First-principles data

## Pt4In (Imma), (001) surface, 6.9 Å film
DFT-r2SCAN results
work function Φ: 4.59 eV

## Nb6RhAu (Pm-3, cubic), Zr_Nb, 1 in every 24 substituted
DFT-PBEsol results
substitutional energy: -0.22 eV